First-principles data

Q: What does r2SCAN+rVV10 give for the reaction O-H* + benzaldehyde → O-(benzaldehyde·H)* on amorphous HfO2 with 6.7 OH per nm² (1.19 nm² cell) (remark: one patch of a glass that a learned potential made)?
A: The length of the new H-O bond in the product is 0.97 Å and the length of the new C-O bond in the product is 1.36 Å.

Task: estimate the r2SCAN+rVV10 result for the reaction EtSH → SEt* + H* (by S-H scission, opening one of the surface's Si-O bonds; EtSH = ethanethiol) on SiOCH, modeled as methylated amorphous SiO2 with 2.8 Si-CH3 and 1.4 OH per nm² (surface cell area 1.45 nm²) (remark: one patch of a glass that a learned potential made; the slab may have a lower form).
Answer: length of the new H-O bond in the product 0.97 Å and length of the new S-Si bond in the product 2.11 Å

Q: What does r2SCAN+rVV10 give for the reaction C6H11* + H2O → C6H12O + H* at a full inhibitor layer of 3-hexyne (bound by hexyne + H* → C6H11*; 2.8 per nm²) on Cu2O(100) with 5.6 bridging OH per nm² (a model of copper's native oxide) (1.43 nm² cell)?
A: The length of the new H-O bond in the product (shorter of two) is 0.97 Å and the length of the new H-O bond in the product (longer of two) is 0.97 Å.